Task: estimate the HSE result for CaMgTi4O10 (Amm2) (-0.5% uniaxial strain along [001]) (remark: doubtful).
Answer: CBM effective mass 1.26 m₀

Q: What does GGA-PBEsol give for Hf2TiSiO8 (P2/m) (remark: doubtful)?
A: The CBM effective mass is 1.22 m₀.

Q: What does GGA-PBEsol give for V4Co5Sb5 (I-4) (-1% biaxial strain in the (100) plane) (remark: doubtful)?
A: The CBM effective mass is 1.07 m₀.

Task: estimate the optB88-vdW result for ordered Mg0.2Cd0.4Hg0.4S (R3m).
Answer: CBM effective mass 0.08 m₀

Task: estimate the r²SCAN result for an atomically thin sheet of HfSn2S6 (+2.4% biaxial strain in its plane).
Answer: CBM effective mass 1.08 m₀

Q: What does r2SCAN+D3(BJ) give for C2H4O2SSe (Pc) (-3% uniaxial strain along [010], other dimensions held)?
A: The CBM effective mass is 1.01 m₀.

Q: What does GGA-PBEsol give for Na3Ba3As2Bi (P-62m) (at 3 GPa)?
A: The CBM effective mass is 0.22 m₀.

Q: What does GGA-PBEsol give for ordered In0.5Al0.5Sb0.5As0.5 (Pmm2)?
A: The CBM effective mass is 0.04 m₀.

Q: What does GGA-PBEsol give for La3Y2LuO9 (P3m1) (-1.5% biaxial strain in the (10-10) plane)?
A: The CBM effective mass is 1.94 m₀.

Q: What does rev-vdW-DF2 give for GaSeBr7 (Pc) (+2% uniaxial strain along [100], other dimensions held)?
A: The CBM effective mass is 1.81 m₀.

Q: What does GGA-PBEsol give for Ba2GaO3Br (P4/nmm) (on the lattice of Ba2InO3Br)?
A: The CBM effective mass is 0.32 m₀.

Task: estimate the HSE06+D3(BJ) result for C2Cl3N (P21/c) (at 1.5 GPa).
Answer: CBM effective mass 1.18 m₀

Task: estimate the LDA+U+SOC result for GdCdAsO (P4/nmm).
Answer: CBM effective mass 0.13 m₀

Task: estimate the HSE result for NaLi2Rh3Se6 (R-3) (on the lattice of NaLi2Rh3S6).
Answer: CBM effective mass 0.45 m₀

Task: estimate the vdW-DF2 result for BaGa2Se4 (Cccm) (+1.5% biaxial strain in the (010) plane).
Answer: CBM effective mass 0.41 m₀

Q: What does GGA-PBEsol give for ordered Ba0.5Ca0.5ZrO3 (Amm2)?
A: The CBM effective mass is 0.74 m₀.